First-principles data

Calculations on P21/c SrNb2O6(010) on Fd-3m Ge(110) with r²SCAN+rVV10 with HSE06 band edges yield a valence band step from Ge to SrNb2O6 of -4.37 eV and a conduction band step from Ge to SrNb2O6 of -0.535 eV. With r²SCAN+rVV10, we obtain for a CdCl2/WTeSe heterobilayer a binding energy per unit area of 12.4 meV Å⁻², an interlayer separation of 3.42 angstrom and an interface dipole Δ of -0.0431 eV. With r²SCAN+rVV10, we obtain for the Sn(101)/1L InSe junction a W_ad (unrelaxed) of 0.329 J m⁻², an interface distance d of 2.98 angstrom, a work function Φ of the contact of 4.33 eV and a vacuum level (VL) shift due to the added sheet of 0.133 eV. Calculations on cubic PbS(100) on hexagonal BN(0001) with r²SCAN+rVV10 with HSE06 band edges yield a valence band step from BN to PbS of 2.37 eV and a conduction band step from BN to PbS of -2.71 eV. Calculations on Fm-3m MnO(100) on F-43m CdS(110) with r²SCAN+rVV10 yield an interface separation energy of 0.597 J m⁻², a minimum distance across the interface d_min of 2.38 angstrom and an interface dipole Δ of -0.935 eV. With r²SCAN+rVV10, we obtain for Pm-3m PrHg(100) on Fm-3m Cu(100), fit 3 an interface separation energy of 2.57 J m⁻², a minimum distance across the interface d_min of 2.70 angstrom and a contact potential difference Φ(PrHg) − Φ(Cu) of -1.26 eV. Calculations on cubic perovskite RbTaO3 with r²SCAN yield a crystallographic density D_x of 7.96 g/cm^3, an energy relative to competing phases of 24 meV/atom and an E_coh per atom of 6.28 eV atom⁻¹. Calculations on Zr4Zn2In5 in #10 with r²SCAN yield a crystallographic density D_x of 7.74 g/cm^3, an energy relative to competing phases of 13 meV/atom, an E_coh per atom of 3.82 eV atom⁻¹ and a total DOS at the Fermi energy of 0.28 per eV per atom. Calculations on orthorhombic Te2SO7(010) on cubic SrSe(100) with r²SCAN+rVV10 with HSE06 band edges yield a valence band step from SrSe to Te2SO7 of -4.22 eV and a conduction band step from SrSe to Te2SO7 of -2.34 eV. Calculations on orthorhombic GdAlO3(110) on InSe(0001) [P63/mmc] with r²SCAN+rVV10 with HSE06 band edges (remark: 4f levels left out) yield a valence band step from InSe to GdAlO3 of -1.82 eV and a conduction band step from InSe to GdAlO3 of 3.89 eV. Calculations on Au on CdZnTe2(001) with r²SCAN with HSE06 band edges (remark: this method failed a lab check: a barrier's change between two contacts on one III–V crystal; this method failed a lab check: a barrier's change between two nitrides or other such compounds on Si or Ge) yield an electron barrier height of 0.675 eV and a hole barrier height of 0.801 eV. Calculations on TaN-ended ε-TaN-structured TaN(11−21) covered by CuPd(110) with r²SCAN+rVV10 yield a work of interfacial separation per unit area of 3.08 J m⁻², a work of adhesion W_ad (at most 2γ_metal) of 3.08 J m⁻², an angle of contact of 54.5 deg and an interface spacing of 2.03 angstrom. Calculations on the tetragonal MoSi2(101)/monoclinic SrBi2O4(100) interface with r²SCAN+rVV10 yield a minimum distance across the interface d_min of 1.70 angstrom and an interface dipole Δ of 2.35 eV. With r²SCAN+rVV10, we obtain for the body-centered tetragonal In(101)/β-W(110) interface, lattice match 3 an interface separation energy of 3.19 J m⁻², a minimum distance across the interface d_min of 2.80 angstrom and a contact potential difference Φ(In) − Φ(W) of -0.831 eV. With r²SCAN+rVV10, we obtain for the zircon-type ZrSiO4(110)/tetragonal MgF2(100) interface, lattice match 2 an interface separation energy of 1.96 J m⁻², a minimum distance across the interface d_min of 2.01 angstrom and an interface dipole Δ of 0.330 eV. With r²SCAN, we obtain for Ba3Al on amorphous ZrO2 (remark: a learned potential made the glass) a Φ_m of the separated electrode of 2.39 eV. Calculations on Cmc21 BaZnF4(010) on I4/mmm La2O2Te(103) with r²SCAN+rVV10 yield an interface separation energy of 0.566 J m⁻², a minimum distance across the interface d_min of 2.61 angstrom and an interface dipole Δ of -0.607 eV. With r²SCAN+rVV10, we obtain for the antifluorite Ir2P(110)/cubic La2Hf2O7(110) interface (remark: this method failed a lab check: work of separation) an interface separation energy of 1.02 J m⁻². Calculations on the fcc Ag(100)/cubic BaZrO3(100) interface with r²SCAN+rVV10 yield a minimum distance across the interface d_min of 2.50 angstrom and an interface dipole Δ of 1.27 eV. Calculations on cubic InAs(110) on ilmenite-type CaSnO3(01-12) with r²SCAN+rVV10 with HSE06 band edges yield a valence band step from CaSnO3 to InAs of 2.87 eV and a conduction band step from CaSnO3 to InAs of -1.64 eV. Calculations on the fcc Ag(100)/tetragonal PrOBr(001) interface with r²SCAN+rVV10 (remark: this method failed a lab check: work of separation) yield an interface separation energy of 0.378 J m⁻². Calculations on RaGeS3 in #14 with r²SCAN+rVV10 yield a G of 14 GPa and an E-modulus of 35 GPa. Calculations on a CH/In2Se3-down heterobilayer with r²SCAN+rVV10 with HSE06 band edges (remark: this method failed a lab check: barrier for holes) yield a valence band step from CH to In2Se3-down of -0.110 eV. With r²SCAN+rVV10, we obtain for Fm-3m Ar(111) on Cmcm CaPtO3(010), fit 2 an interface separation energy of 0.295 J m⁻², a minimum distance across the interface d_min of 3.16 angstrom and an interface dipole Δ of -0.415 eV.